Simulation summary

Formula & System & Theory & Remark & Trap energy E$_{T}$ − E$_{V}$ for the 0/-1 transition, with respect to the a-InGaZnO$_{4}$ valence band [eV] \\
\hline
interstitial H near the interface of amorphous SiO$_{2}$ on amorphous InGaZnO$_{4}$ (model 2) & distance to interface 1 = 1.5 Å, in a-SiO$_{2}$, CN(O) = 1 at q = +1, CN(O) = 1 at q = -1 & TASK & one site in one model; a metastable level in HSE06; includes a wider rearrangement of the stack; the H stays a proton, with its electrons on the stack's own atoms; the same calculation in HSE06 missed its lab check & 2.01 \\